Computed values

HSE06 predicts that a Cd-on-In substitution in c-In$_2$O$_3$ (charge 0, spin 1/2, on the In site with 6 O at a mean 2.19 Å, about C2 symmetry, nucleus: In with 6 O at 2.13 to 2.23 Å, 2.22 Å from the atom with the most spin, mean of 2 alike) (remark: the isotropic part lacks core polarization) has an isotropic hyperfine coupling constant a$_{iso}$ for ¹¹⁵In of -64.6 MHz and a ¹¹⁵In anisotropic HF coupling A$_{aniso}$ (A∥ = A$_{iso}$ + 2A_aniso) of 0.61 MHz.